According to scalar-relativistic r²SCAN, an isolated pair of neutral Si and Ga atoms (lowest electronic state found, the interaction energy over the bare nuclei's repulsion) (remark: not checked against measurements) has a screening function (1.1 Å apart) of 0.00742, a screening function (1.2 Å apart) of 0.00535, a screening function (1.3 Å apart) of 0.00380, a screening function (1.4 Å apart) of 0.00261, a screening function (1.5 Å apart) of 0.00168 and a screening function (1.6 Å apart) of 0.000974. According to scalar-relativistic r²SCAN, an isolated pair of neutral Ne and Ga atoms (lowest electronic state found, the interaction energy over the bare nuclei's repulsion) (remark: not checked against measurements) has a screening function (0.45 Å apart) of 0.0849, a screening function (0.5 Å apart) of 0.0692, a screening function (0.6 Å apart) of 0.0476, a screening function (0.7 Å apart) of 0.0341, a screening function (0.8 Å apart) of 0.0241 and a screening function (0.9 Å apart) of 0.0163. At the scalar-relativistic r²SCAN level, an isolated pair of neutral B and Pb atoms (lowest electronic state found, the interaction energy over the bare nuclei's repulsion) (remark: not checked against measurements; lacks spin-orbit coupling, which matters here) shows a screening function (0.8 Å apart) of 0.0193, a screening function (0.9 Å apart) of 0.0135, a screening function (1 Å apart) of 0.00958, a screening function (1.1 Å apart) of 0.00679, a screening function (1.2 Å apart) of 0.00474 and a screening function (1.3 Å apart) of 0.00322. At the scalar-relativistic r²SCAN level, a single gas-phase pair of neutral Na and Mg atoms (lowest electronic state found, interaction energy divided by the bare nuclear Coulomb repulsion) (remark: not checked against measurements) shows a screening function (0.35 Å apart) of 0.167, a screening function (0.4 Å apart) of 0.136, a screening function (0.45 Å apart) of 0.113, a screening function (0.5 Å apart) of 0.0955, a screening function (0.6 Å apart) of 0.0739 and a screening function (0.7 Å apart) of 0.0574. According to scalar-relativistic r²SCAN, a single gas-phase pair of neutral Ar and Sb atoms (lowest electronic state found, interaction energy divided by the bare nuclear Coulomb repulsion) (remark: not checked against measurements) has a screening function (0.6 Å apart) of 0.0443, a screening function (0.7 Å apart) of 0.0308, a screening function (0.8 Å apart) of 0.0219, a screening function (0.9 Å apart) of 0.0162, a screening function (1 Å apart) of 0.0122 and a screening function (1.1 Å apart) of 0.00927. According to scalar-relativistic r²SCAN, a single gas-phase pair of neutral Cs and Pt atoms (lowest electronic state found, interaction energy divided by the bare nuclear Coulomb repulsion) (remark: not checked against measurements; lacks spin-orbit coupling, which matters here) has a screening function (2 Å apart) of 1.08e-06, a screening function (2.2 Å apart) of -7.4e-05 and a screening function (2.4 Å apart) of -0.000104. At the scalar-relativistic r²SCAN level, a single gas-phase pair of neutral Li and F atoms (lowest electronic state found, interaction energy divided by the bare nuclear Coulomb repulsion) (remark: not checked against measurements) shows a screening function (0.6 Å apart) of 0.0817, a screening function (0.7 Å apart) of 0.0591, a screening function (0.8 Å apart) of 0.0374, a screening function (0.9 Å apart) of 0.0194, a screening function (1 Å apart) of 0.00568 and a screening function (1.1 Å apart) of -0.00432. According to scalar-relativistic r²SCAN, a single gas-phase pair of neutral In and Tl atoms (lowest electronic state found, interaction energy divided by the bare nuclear Coulomb repulsion) (remark: not checked against measurements) has a screening function (0.9 Å apart) of 0.00831, a screening function (1 Å apart) of 0.00590 and a screening function (1.1 Å apart) of 0.00424.